Simulation summary

* P on Co sites at the coincidence-matched interface of Ta-terminated WC-type TaN(0001) with B20 CoSi(001), Co replaced by a solute atom 0.9 Å from the interface, coverage one solute per 1.54 nm², 8 and 21 surface cells matched, relative rotation 0°, TaN strained -0.5% and -1.5%: r2SCAN meta-GGA (remark: not checked against measurements; an idealized interface, with no sites tried inside the TaN; r2SCAN probably overstates its magnetism; a lower, rearranged form isn't counted; the host has moments that may be an artifact; the interface was relaxed in a higher electronic state) ΔE<sub>seg</sub> from a substitutional site in bulk CoSi (negative = attractive) -2.57 eV
* Cl substituting for Si at the coincidence interface of B20 CoSi(001) with TiN(001), substituting at the most open Si lattice site, areal density one solute per 0.77 nm², 4:9 cell matching, rotation angle 0°, TiN in-plane strains of -2.4% and -2.4%: r2SCAN meta-GGA (remark: not checked against measurements; an idealized interface, with no sites tried inside the TiN; r2SCAN probably overstates its magnetism; the host has moments that may be an artifact; the interface was relaxed in a higher electronic state) ΔE<sub>seg</sub> from a substitutional site in bulk CoSi (negative = attractive) -2.98 eV
* C replacing Si at the coincidence-site interface joining the (001) face of B20 CoSi to the (110) face of body-centred cubic Ta, areal solute density 1/1.15 nm⁻², commensurate 6:15 surface cells, θ = 1°, ε(Ta) = 2.7%, -3.2%: DFT (PBEsol) (remark: not checked against measurements; an idealized interface, with no sites tried inside the Ta; a lower structure may exist; a lower, rearranged form isn't counted; the interface was relaxed in a higher electronic state) E<sub>seg</sub>,min (from a substitutional site in bulk CoSi, negative if bound) -2.77 eV